First-principles data

Within scalar-relativistic Hartree-Fock, an isolated pair of neutral P and Br atoms (lowest electronic state found, relative to the separate atoms) (remark: not checked against measurements) is found to have an interaction energy (1.1 Å apart) of 69.27 eV, an interaction energy (1.2 Å apart) of 45.57 eV, an interaction energy (1.3 Å apart) of 29.16 eV, an interaction energy (1.4 Å apart) of 18.05 eV, an interaction energy (1.5 Å apart) of 10.65 eV and an interaction energy (1.6 Å apart) of 5.810 eV.